Computed values

The (001) surface of Tl2ZnF4 (I4/mmm) (20.7 Å film) was studied in HLE16, where its electron affinity equals 1.76 eV.
Within PBEsol, a (101)-oriented Pb2SSe surface (I41/amd) (10.7 Å film) is found to have an electron affinity of 3.61 eV.
Within MS0, a (110)-oriented RbInPo surface (Cmcm) (8.9 Å film) is found to have an electron affinity of 3.68 eV.
Within r²SCAN, a (10-10)-oriented Zn3Se2Te surface (P63mc) (3.5 Å film) is found to have an electron affinity of 3.20 eV.
a (100)-oriented CdHgSSe surface (Pmn21) (6.3 Å film) was studied in BEEF-vdW, where its electron affinity equals 4.57 eV.
a (001)-oriented potassium cyanide surface (Pmmn) (5.3 Å film) was studied in HSE06, where its electron affinity equals 0.81 eV.
Within PBEsol, a (11-20)-oriented GaBNP surface (P3m1) (4.8 Å film) is found to have an electron affinity of 4.27 eV.
Within HSE06, a (11-20)-oriented film of KZnP (about 8 Å thick) is found to have an electron affinity of 2.09 eV.
a (100)-oriented Cs2TiClBr5 surface (I4mm) (3.7 Å film) was studied in PBEsol, where its electron affinity equals 4.49 eV.
Within HISS, a (110)-oriented CsInBr3 surface (Fm-3m) (12.1 Å film) is found to have an electron affinity of 4.25 eV.
Within r2SCAN+D3(BJ), a nanosheet of indium sesquitelluride (C2/m) (2 layers) is found to have an electron affinity of 4.08 eV.
a (010)-oriented InGa3AlP5 surface (Cm) (5.9 Å film) was studied in PBEsol, where its electron affinity equals 5.00 eV.